When ordered NaBa$_{0.5}$Sr$_{0.5}$BO$_3$ [Cm] is calculated with DFT-PBEsol, the average distance from Ba to its 17 nearest neighbors is 2.990 Å and the average distance from Sr to its 17 nearest neighbors is 2.941 Å.